1. trigonal In5AlAs4Sb2 (No. 156), neutral In_As defect (site 2 of 4), simulation box of 36 atoms: DFT (PBEsol) (remark: doubtful: the moment doesn't fit the electron count, so bands are partly filled on this k-mesh) net spin magnetic moment per cell 1.114 Bohr magnetons, maximum site-projected spin moment 0.127 Bohr magnetons
2. zinc-blende GaN (F-43m), Se substituting for Ga, 1 in 16: DFT (PBEsol) net spin magnetic moment per cell 1 Bohr magnetons, maximum site-projected spin moment 0.332 Bohr magnetons
3. tetragonal nickel tantalate (No. 136), Rh_Ni defect, 1 out of 4: DFT (PBEsol) net spin magnetic moment per cell 5.01 Bohr magnetons, maximum site-projected spin moment 1.443 Bohr magnetons
4. tetragonal magnesium selenate (No. 82), As_O defect, 1 out of 16: r2SCAN meta-GGA net spin magnetic moment per cell 1 Bohr magnetons, maximum site-projected spin moment 0.460 Bohr magnetons
5. orthorhombic SnAl4O7 (tin aluminum oxide) (No. 31), Bi_Sn defect, 1 out of 4: r2SCAN meta-GGA (remark: doubtful: the cell isn't fully relaxed) net spin magnetic moment per cell 1 Bohr magnetons, maximum site-projected spin moment 0.182 Bohr magnetons
6. monoclinic Sc3InAl4N8 (scandium indium aluminum nitride) (No. 6), neutral V_N defect (site 2 of 8), simulation box of 48 atoms: r2SCAN+rVV10 net spin magnetic moment per cell 1 Bohr magnetons, maximum site-projected spin moment 0.104 Bohr magnetons
7. rhombohedral Cd3Zn5Se4Te4 (No. 160), Br_Se defect (site 2 of 4), x_Br = 25%: MS2 (remark: doubtful) net spin magnetic moment per cell 0.371 Bohr magnetons, maximum site-projected spin moment 0.109 Bohr magnetons
8. kyanite (Al2SiO5), Ir_Si defect (site 2 of 2), 1 out of 4: r2SCAN+rVV10 net spin magnetic moment per cell 1 Bohr magnetons, maximum site-projected spin moment 0.470 Bohr magnetons
9. monoclinic K2YSbS4 (No. 10), neutral Cu_i defect, simulation box of 32 atoms: PBEsol+U net spin magnetic moment per cell 1 Bohr magnetons, maximum site-projected spin moment 0.206 Bohr magnetons
10. monoclinic BaLaNiBiO6 (No. 8), neutral V_O defect (site 3 of 4), simulation box of 30 atoms: r2SCAN+rVV10 (remark: doubtful: the cells may be in different spin or electronic states, so their differences needn't come from the stated change) net spin magnetic moment per cell 6 Bohr magnetons
11. orthorhombic rubidium pentafluoroantimonate(III) (No. 63), Mg_Sb defect, 1 out of 4: DFT (PBEsol) net spin magnetic moment per cell 1 Bohr magnetons, maximum site-projected spin moment 0.192 Bohr magnetons
12. monoclinic BaRuO4 (barium ruthenium oxide) (No. 14), N_O defect (site 4 of 4), 1 out of 16: r2SCAN+rVV10 net spin magnetic moment per cell 7 Bohr magnetons, maximum site-projected spin moment 0.914 Bohr magnetons